DFT results

CuAgInSn (P3m1) / MACE-MPA-0 (machine-learned potential) / mean atomic volume 22.5 Å3/atom
Lu$_{2}$InAl$_{2}$As (Amm2) / PBE / mean atomic volume 21.3 Å3/atom
LaCuAl$_{3}$ (I4mm) / PET-OMat-S (machine-learned potential) / mean atomic volume 19.8 Å3/atom
Ga$_{3}$AlN$_{4}$ (Cm) / r2SCAN / mean atomic volume 11.2 Å3/atom
RuFe$_{2}$Ni$_{3}$ (P4/mmm) / PBEsol / mean atomic volume 11.2 Å3/atom
PtCoAl4 (I422) / EAM (force field) (remark: doubtful: it relaxed to a cell whose proportions differ from the given one's by over 8%) / mean atomic volume 16.2 Å3/atom
SnSSe (P3m1) / LDA / mean atomic volume 23.1 Å3/atom
Mo$_{3}$WSe$_{2}$Te$_{6}$ (Pmm2) / rev-vdW-DF2 / mean atomic volume 24.2 Å3/atom